{"compound": "one N atom on free-standing monolayer h-BN with a vacancy cluster of one B and its three nearest neighbours", "method": "r2SCAN+rVV10", "remark": "barely checked against measurements", "energy released on binding the free atom at its most stable site [eV]": 6.48, "relative energy at the most stable site, ½ N₂ reference [eV]": -1.70, "ΔE_trap at the deepest site (relative to a pristine-sheet adatom, negative if trapped) [eV]": -6.30}
{"compound": "In-Zn-O in the amorphous phase (In:Zn at. ratio 5:1)", "system": "O atom (neighbours Zn at 2.11 Å (which has 5 O), Zn at 2.16 Å (4 O), In at 2.17 Å (5 O), In at 2.18 Å (3 O); 2.62 Å from the defect) at an O vacancy (charge 0; the missing O was bonded to 2 In and 1 Zn; nearest metals In at 1.2 Å, In at 2.1 Å, Zn at 2.2 Å, Zn at 3.1 Å and In at 3.4 Å)", "method": "r2SCAN ΔSCF", "remark": "not checked against measurements; a learned potential made the glass", "O 1s core-level shift (CLS) from the mean O binding energy in the pristine film [eV]": -0.26}
{"compound": "bare cubic TaN(100), distorted", "system": "surface N atom (bonded to 4 Ta, and to Si of the adsorbate; 0.3 Å above the adsorbate-free surface's top heavy atom) beside reacted SiH3Cl (split into SiH2 (on N and Ta), H (on Ta) and Cl (on Ta)), coverage 0.65 per nm²", "method": "RPBE ΔSCF on r2SCAN+rVV10 geometries", "remark": "its lab check passed, but had no case like this; the thin slab distorts; the surface is metastable, as it has a lower form; the slab is probably too thin, so it may be 0.4 eV off; other products may be lower", "N 1s BE (vs. EF, one-point calibration to experiment) [eV]": 397.86, "nitrogen 1s core-electron binding energy shift (ΔCEBE) from the same level in the substrate [eV]": -0.59}
{"compound": "cadmium telluride", "space_group": "F4̄3m", "system": "interstitial Ag at the Te core of the Frank partial of interstitial type, partial with b = 1/3⟨111⟩ bounding a (111) stacking fault, ξ ∥ ⟨110⟩, lowest-energy core of those found, 1 defect per 18.5 Å of line length", "method": "HSE06 on r2SCAN geometries", "remark": "the same calculation in r2SCAN missed its lab check in Si; the clean core has a lower form, which was corrected for; includes the potential of a charged line, which depends on the cell", "defect–dislocation binding energy for q = +1, positive for attraction [eV]": 0.76}
{"compound": "α-alumina", "space_group": "R3̄c", "system": "Sr-for-Al substitution, q = -1, with off-site relaxation of the strontium atom", "method": "r2SCAN + T-matrix", "remark": "not checked against measurements; the defect's scattering is probably a little low; a charged defect's resonance can depend on the cell's size", "lowest resonant phonon-scattering frequency, sharp or broad, from the scattering phase shifts [THz]": 3.8}
{"compound": "slab model of the orthorhombic Pca21 ZrO₂ (010) surface (free-standing, 6 cation layers)", "system": "polar axis c, 2×1 cell, bare, doped with 2 N for O and 1 O vacancy per 54 Å² cell, dopants in the outermost cation layer", "method": "one-shot HSE06 on r2SCAN+rVV10 orbitals and geometries", "remark": "not checked against measurements; the k-mesh can miss a band edge", "vacuum level on the side nearer the dopants minus the valence band edge energy [eV]": 7.34, "ionization energy at the surface far from the dopants [eV]": 8.41, "electron affinity χ on the dopant side [eV]": 2.78, "electron affinity (EA) at the face farther from the dopants [eV]": 3.84, "calculated band-gap energy (counting any surface states) [eV]": 4.56}
{"compound": "4H-silicon carbide", "system": "pair made of a vanadium-for-Si substitution and a Sc-for-Si substitution, kk configuration on Si sites, total magnetic moment 1 μ_B for q = +1 and 0 μ_B for q = 0, metastable configuration for q = 0", "method": "DD-r2SCAN", "remark": "the carrier changes its orbital on the way; from an extrapolated curve; such barriers missed their lab check, and real ones can be far lower", "classical hole trapping barrier from configuration-coordinate potential energy curves, defect charge 0 before capture [eV]": 0.01}
{"compound": "α-cristobalite SiO₂(101) surface with 4.9 single silanol groups per nm²", "system": "band of the twist of CH2 bonded to C and O (mixed with the rock of CH3 bonded to C; one mode per cell) at the reacting site after the step O-H* + SiMe3(OEt) → O-SiMe2(OEt)* + CH4, cell area 1.6 nm²", "method": "rev-vdW-DF2", "remark": "such values missed their lab check in r2SCAN+rVV10; the product may have lower forms", "wave number (harmonic) [cm⁻¹]": 1270}
{"compound": "anatase titanium dioxide", "system": "Zn-for-Ti substitution, total magnetic moment 1 μB for q = -1 and 0 μB for q = -2", "method": "HSE06 + one-dimensional multiphonon theory", "remark": "one charge is never the lowest (negative U); the host also self-traps holes; from an extrapolated curve; near or past the s-wave limit, so it only shows fast capture; such values missed their lab check badly, and real capture can be far faster", "direct nonradiative multiphonon hole capture cross section at T = 300 K, initial charge state -2 [cm²]": 5.4e-14, "direct nonradiative multiphonon hole capture cross section at T = 150 K, initial charge state -2 [cm²]": 1.1e-13, "direct nonradiative multiphonon hole capture cross section at T = 450 K, initial charge state -2 [cm²]": 3.5e-14, "direct multiphonon hole capture coefficient at 300 K for the defect in charge state -2 [cm³/s]": 5.2e-07, "activation energy of the hole capture cross section near 300 K for charge state -2 [eV]": -0.03}
{"compound": "OH-terminated amorphous InGaZnO₄ (6.9 OH nm⁻²)", "system": "band of the Ga-O stretch of O bonded to Ga and W (one mode per cell) at the reacting site before the step O-H* + O-WF5* → (O)2WF4* + HF (earlier: WF6 binds at O-H and loses F as HF), cell area 1.2 nm²", "method": "r2SCAN+rVV10", "remark": "not checked against measurements; one small patch, and a learned potential made the glass; less sure, as it couples to atoms that were held", "IR intensity per cell with the field normal to the surface [km/mol]": 6.9}
{"compound": "an extra Mn atom in porous organosilicate glass (SiCOH) with two methyl groups to three Si", "system": "charge 0, mean over cells", "method": "r²SCAN", "remark": "the glass is a bond-switching model", "Bader charge on the manganese (Mn) atom before migration [e]": 1.20, "N↑ − N↓ in the initial state of migration [μ_B]": 5, "Mn nearest-neighbor distance before migration [Å]": 1.68, "network deformation energy of the glass in the initial configuration of the diffusion hop [eV]": 5.19}
{"compound": "a-InGaZnO (In:Ga:Zn = 3:2:1)", "system": "Ga atom (neighbours O at 1.80, 1.89 and 1.90 Å; nearest metal Zn at 2.66 Å; 1.83 Å from the defect) with the most spin in its sphere at an O vacancy with one H 3.4 Å away (charge 0; as H on metal; the missing O was bonded to 1 Ga and 3 Zn; the metals nearest to the vacant site are Zn at 1.7 Å, Ga at 1.8 Å, Zn at 2.0 Å, In at 3.2 Å and Ga at 3.5 Å)", "method": "r²SCAN", "remark": "not checked against measurements; a learned potential made the glass; this method's Ga and In couplings were 30 to 70% too small in two measured radicals; the isotropic part lacks core polarization; this form is never the stable one in HSE06", "⁶⁹Ga isotropic HFC constant [MHz]": 1606, "principal ⁶⁹Ga hyperfine coupling constant of smallest magnitude [MHz]": 1530, "principal ⁶⁹Ga HFCC (middle in magnitude) [MHz]": 1535, "gallium-69 principal hyperfine parameter A of largest magnitude [MHz]": 1752}
{"compound": "amorphous-phase GeS₂", "system": "reaction S-S + HBr → S-Br + H-S of one molecule with one S-S bond, single bond picked as typical, 2.06 Å, attacked S with S/Ge neighbour counts 1/1, leaving S with S/Ge counts 1/1, angle 94° to the bond", "method": "transition-state theory on r2SCAN+rVV10", "remark": "not checked against measurements; a learned potential made the glass; may be several orders of magnitude too high; no tunnelling or back reaction", "log10 of the reaction rate constant k in s⁻¹ at 25 °C, starting from the molecular precursor state beside the bond": -15.9, "decadic logarithm of the rate in s⁻¹, normalised per bond, with the dissolved molecules in equilibrium with 1 bar of gas at 25 °C": -16.9}
{"compound": "stepped W(110) surface with a single Fe adatom at a close-packed step", "method": "transition-state theory on PBEsol with r2SCAN+rVV10's prefactor", "remark": "the same calculation in r2SCAN+rVV10 missed its lab check on barriers; the prefactor is assumed, and may be tenfold off", "frequency per pathway of exchange descent at the step edge at 25 °C [s⁻¹]": 6.9e-11, "frequency per pathway of exchange descent at the step edge at 100 °C [s⁻¹]": 2.1e-06, "frequency per pathway of exchange descent at the step edge at 250 °C [s⁻¹]": 0.28, "frequency per pathway of exchange descent at the step edge at 400 °C [s⁻¹]": 190}
{"compound": "pristine Rh(111) slab", "system": "band of the symmetric Rh-Si stretch of SiH bonded to three Rh (one mode per cell) at the reacting site before the step SiH3* → SiH2* + H* (earlier: SiH4 dissociates at its bond to H), cell area 1.0 nm²", "method": "PBEsol", "remark": "not checked against measurements; two H had left the Si atom beforehand, which the equation doesn't show", "IR intensity per cell with the field normal to the surface [km/mol]": 3.9}
{"compound": "interstitial fluorine just below the aluminum-terminated (100) surface of RuAl", "system": "least strongly bound atom of the F adlayer (5.6 nm⁻², 4 per cell), lowest-energy site at a depth of up to 2.15 Å, other adatoms remaining on the surface", "method": "r2SCAN+rVV10 on rescaled rev-vdW-DF2 geometries", "remark": "the same calculation in rev-vdW-DF2 missed its lab check on pure metals; metastable, as a structure with another adatom moved lies lower; reference state: has an imaginary mode, so a lower structure may lie near", "energy relative to the F adatom [eV]": 5.11}
{"compound": "cubic gallium arsenide", "system": "Be–As defect pair (Be_Ga–As_Ga), charge 0, spin 1/2, about Cs symmetry, nucleus: As with 4 As at 2.52 to 2.58 Å, part of the defect, 2.58 Å from the atom with the most spin", "method": "PBEsol on HSE06 geometries", "eQV_zz/h at the ⁷⁵As nucleus [MHz]": -17.0, "Voronoi spin population of the atom [electrons]": 0.082}
{"compound": "pristine ruthenium (0001) substrate", "system": "Si atom (bonded to C and 3 Cl) of intact adsorbed SiMeCl3, adsorbate coverage of 0.99 per nm²", "method": "r2SCAN ΔSCF on r2SCAN+rVV10 geometries", "remark": "not checked against measurements; at best metastable, as a reacted form is lower", "core-level Si 2p3/2 binding-energy shift (relative to Si bonded to C and 3 Cl in gaseous SiMeCl3, after adding the adsorbate-free surface's work function) [eV]": -1.21, "initial-state part of the Si 2p3/2 shift (relative to Si bonded to C and 3 Cl in gaseous SiMeCl3, after adding the adsorbate-free surface's work function) [eV]": 1.33, "final-state (screening) part of the Si 2p3/2 shift (relative to Si bonded to C and 3 Cl in gaseous SiMeCl3, after adding the adsorbate-free surface's work function) [eV]": -2.54}
{"compound": "α-Si3N4", "space_group": "P31c", "system": "interstitial Mn", "method": "HSE06", "remark": "a lower state may be missing; a further charge may be stable; this method missed its lab check", "highest stable charge q [e]": 2}
{"compound": "In-Zn-O in the amorphous phase (In:Zn at. ratio 1:2)", "system": "In atom (bonded to 4 O; 2.63 Å from the defect) at interstitial H (charge -1; as a hydroxyl; nearest metals Zn at 2.4 Å, Zn at 2.4 Å, In at 2.6 Å, In at 2.7 Å and Zn at 2.7 Å)", "method": "LAK on r2SCAN geometries", "remark": "such values missed their lab check, which had only other elements; a learned potential made the glass; it may ionize in a larger cell; metals trap two of the electrons, and in HSE06 such forms are almost never as stable as charge +1; includes a lasting rearrangement of the glass", "¹¹⁵In quadrupole coupling C_Q (eQV_zz/h) [MHz]": 284}
{"compound": "elementary step CHC* → C2* + H* on the Si-terminated (101̄2) surface of NbSi₂ at a preadsorbed Si coverage of 11.7 nm⁻²", "system": "surface cell area 1.53 nm²", "method": "r2SCAN+rVV10//rev-vdW-DF2", "remark": "the same calculation in rev-vdW-DF2 missed its lab check on clean surfaces' barriers; the surface itself rearranges; the layer has a lower arrangement that the search missed; the barrier may be too high, as the path starts above the reactants' lowest state; a lower path, on which other bonds change too, may exist", "activation energy from the adsorbed reactant [eV]": 2.02}
{"compound": "amorphous WO3", "system": "reaction W-O + HCl → W-Cl + H-O of one molecule with one W-O bond, at one 1.93 Å bond picked as typical, with the attacked W bonded to 6 O, and the leaving O to 2 W at an angle of 109° to the bond", "method": "rev-vdW-DF2 on r2SCAN+rVV10 geometries", "remark": "not checked against measurements; a learned potential made the glass; its cells are open ones, with large voids; the search is unsure in glasses with a metal", "encounter complex energy relative to the infinitely separated molecule and glass [eV]": -0.41}
{"compound": "cyclo-C(CH₃)(NCH₃)N(CH₃)Si adsorption structure on Co(0001)", "method": "r2SCAN+rVV10//rev-vdW-DF2", "remark": "the same calculation in rev-vdW-DF2 missed its lab check", "ΔEf [CH₄(g)/NH₃(g)/SiH₄(g)/H₂(g) reference] [eV]": 3.86}
{"compound": "In-Zn-O in the amorphous phase (In:Zn at. ratio 2:1)", "system": "O atom (bonded to 3 In; 2.51 Å from the defect) at an O vacancy (charge +2; the missing O was bonded to 3 In and 1 Zn; nearest metals Zn at 2.0 Å, In at 2.4 Å, In at 2.5 Å, In at 2.6 Å and In at 3.3 Å)", "method": "r²SCAN", "remark": "such values missed their lab check; a learned potential made the glass; the sign means little, as η is near 1", "¹⁷O C_Q [MHz]": 3.79, "EFG asymmetry parameter η": 0.91}
{"compound": "V2AlC", "space_group": "P63/mmc", "system": "Li migration by the vacancy mechanism, on Al's site, paired with a vacancy of Al", "method": "RPBE on r2SCAN geometries", "remark": "not checked against measurements", "solute–vacancy binding energy (positive = attractive) [eV]": -0.11}
{"compound": "HF/H₃O⁺ attack on the Si-N bond of Si(NH₂)₂-NH in the cyclic Si3N4 model cluster Si(NH₂)₂NH(SiH₂NH)₃ in aqueous solution", "system": "associative route in 1 M pre-associated etchant with 3 extra explicit solvent waters", "method": "PBE0-D3(BJ)/SMD//B3LYP-D4", "remark": "this method missed its lab check; another path, with a much lower barrier, may be taken instead; ωB97M-V's Si-N barriers are far below those from measured etch rates", "Gibbs free energy barrier at 25 °C (largest rise from the reactants or any preceding minimum) [kJ/mol]": 43.5, "log₁₀(k_TST/s⁻¹) per bond (25 °C, [preassociated etchant] = 1 M)": 5.2}
{"compound": "diamond cubic Si", "space_group": "Fd-3m", "system": "N on Si's site next to Zn on Si's site, net spin 1 μB at charge 0 and 0 μB at charge -1", "method": "HSE06", "remark": "from an extrapolated curve; such barriers missed their lab check, and real ones can be far lower", "Eb (Marcus), electron capture, q = 0 [eV]": 0.75, "classical hole trapping barrier from configuration-coordinate potential energy curves, defect charge -1 before capture [eV]": 0.03, "Marcus-theory energy barrier to hole capture, initial charge -1 [eV]": 0.01}
{"compound": "the reaction SiH2Cl2* → SiH2Cl* + Cl* on Si-terminated tetragonal WSi2(112) precovered with 4.8 CH3 per nm²", "system": "1.24 nm² cell", "method": "harmonic transition-state theory on r2SCAN+rVV10//rev-vdW-DF2", "remark": "the same calculation in rev-vdW-DF2 missed its lab check on clean surfaces' barriers; the surface itself rearranges; the layer rearranges into a higher form than its reference, and a lower one may exist; the barrier may be too high, as the path starts above the reactants' lowest state", "base-10 logarithm of the per-site reverse rate constant in s⁻¹ at 300 °C and unit coverages": 1.4}
{"compound": "B-niobium pentoxide", "space_group": "C2/c", "system": "Ag-for-Nb substitution", "method": "HSE06", "remark": "less sure for a partly filled d or f shell; the host's gap is unsure", "E(5+/+) - E_VBM [eV]": 1.24, "E_CBM - E(5+/+) [eV]": 2.84, "E(+/3−) - E_VBM [eV]": 1.74, "E_CBM - E(+/3−) [eV]": 2.34, "E(3−/4−) - E_VBM [eV]": 2.56, "E_CBM - E(3−/4−) [eV]": 1.53}
{"compound": "amorphous HfO2 on amorphous In3GaZn2O8", "system": "Hf atom (bonded to 5 O at 2.00 to 2.19 Å and 1 N at 2.17 Å; bonded to the added N; 1.5 Å into the amorphous HfO2 from the interface) at N on O's site with added H (charge 0; 0.9 Å into the amorphous In3GaZn2O8 from the interface) in a stack", "method": "HSE06 ΔSCF", "remark": "atoms' shifts narrowly missed their lab check; one small model of the interface; the frozen core made Hf's shifts 21% too large in test molecules", "EB(Hf 4f, with defect) − EB(Hf 4f, same atom without defect) [eV]": -0.05}
{"compound": "pristine copper (111) substrate", "system": "B atom (in BI; bonded to I, and to 3 Cu of the surface) of reacted BI3 (split into BI (on Cu) and 2 × I (on Cu)), adsorbate coverage of 1.14 per nm²", "method": "r2SCAN on r2SCAN+rVV10 geometries", "remark": "other products may be lower", "atoms-in-molecules (AIM) charge on B in the ground state [e]": 0.19, "atoms-in-molecules (AIM) charge on B with the core vacancy present and its charge counted [e]": -0.74, "increase in the adsorbate's Bader electron population with the core hole (an overestimate of the charge transfer)": 1.50}
{"compound": "scission of the Si-N bond of Si(NH₂)₂(OH)-NH₂ (a Si3N4 model cluster) by H₂F₃⁻ in aqueous solution", "system": "explicit solvation by 3 further H2O, 1 mol dm⁻³ etchant, by an associative mechanism", "method": "DLPNO-CCSD(T)/CBS//B3LYP-D4 plus ωB97M-V/SMD solvation", "remark": "this method missed its lab check", "complexation free energy at 25 °C (reactant complex minus separated reactants) [kJ/mol]": 4.7, "free energy of the Si–F bond-forming transition state TS1 relative to the isolated reactants at 25 °C [kJ/mol]": 16.3, "ΔG for forming the first intermediate, an adduct, from the separate reactants at 25 °C [kJ/mol]": -46.9, "Gibbs free energy change from the separated reactants to the second intermediate, an adduct, at 25 °C [kJ/mol]": -45.0, "free energy of the second transition state (Si–N bond breaking) relative to the isolated reactants at 25 °C [kJ/mol]": -27.6, "relative free energy of the product complex (PC) at 25 °C, with the sum of the isolated reactants set to zero [kJ/mol]": -102.5}